First-principles data

Task: estimate the MACE-MPA-0 (machine-learned potential) result for Ga₂LuScO₆ (#8).
Answer: ω_max(Γ) of the simulation cell 703.4 cm-1 and excess enthalpy over a mechanical mixture of Cm GaLuO₃ and Cm GaScO₃ -16.43 meV per atom

Task: estimate the DFT (PBE) result for a (111) slab of fluorite CdF₂ (slab thickness = 19.0 Å).
Answer: surface energy σ 0.32 J/m^2

Q: What does DFT (PBE) give for the (11-20) surface of MoP (P-6m2) (4.9 Å film)?
A: The surface energy σ is 2.18 J/m^2.

Task: estimate the DFT (PBE) result for the (001) surface of WC (Cmcm) (5.9 Å film) (remark: doubtful: it includes the strain energy of another functional's geometry).
Answer: surface energy σ 3.21 J/m^2
When WC (P-6m2) is measured, the mean surface energy is 2.8 J/m².